Computed values

PBE0-D3(BJ)//ωB97X-D3(BJ) run on the reactant complex of the gas-phase reaction Al(CH3CH(CH3)O)(CH3)2 + SiH(NH2)3 → AlH(CH3CH(CH3)O)(CH3) + Si(CH3)(NH2)3, singlet; second reactant: a molecular model of a hydride on nitride; surface modeled: silicon nitride (remark: not checked against measurements) finished: enthalpy at 298 K relative to the separated reactants = -111.3 kJ/mol
r²SCAN+rVV10//rev-vdW-DF2 run on surface reaction Al(N(CH₃)₂)2F(ads) → Al(N(CH₃)₂)F(ads) + N(CH₃)₂(ads) on IrAl(110) with mixed Al/Ir termination (remark: the same calculation in rev-vdW-DF2 missed its lab check) finished: activation barrier from the adsorbed reactant = 0.86 eV, energy of the transition state relative to the gas-phase reactant = -2.35 eV
ωB97M-V//r²SCAN+rVV10 run on clean monoclinic HfO₂(1̄11) substrate after BH₃ adsorption, molecularly adsorbed at 0.76 per nm² (remark: not checked against measurements; counts from the monomer, though the vapour can be largely dimers) finished: adsorption energy (negative if bound) = -2.24 eV
r²SCAN+rVV10 run on β-Si3N4(0001) with 6.0 NH2 and 6.0 NH per nm², etch step (*N)2(*NH)Si(OH) + H2O(g) → (*N)2Si(OH)2···*NH2 (H2O adding across the Si-N back bond (to *NH)), 1.50 nm² cell (remark: this method missed its lab check on barriers) finished: activation barrier (from the adsorbed state) = 1.99 eV, transition-state energy (relative to the separated reactants) = 1.43 eV, reverse barrier = 0.47 eV